Crystal	Symmetry	Case	Functional	Lowest optical phonon frequency at Γ (imaginary shown as negative) [cm⁻¹]
TiMnIrCu	P4_2/mmc, No. 131	-	PET-OMat-S (machine-learned potential)	103.2
Sn2LaTaO6	R-3, No. 148	-	SevenNet-0 (machine-learned potential)	-53.85
C16H10O4S10	P-1, No. 2	-	rVV10	29.42
TeF6	Im-3m	at 6 GPa	r2SCAN+D3(BJ)	-118.8